DFT results

KDy2Cl7 (space group P21/c) was studied in r2SCAN+rVV10, where its shear modulus equals 6.9 GPa, its Young's modulus equals 18.6 GPa, its Poisson ratio equals 0.35, its density equals 3.82 g/cm³, its hydrostatic bulk modulus equals 16.3 GPa and its universal anisotropy index equals 8.6.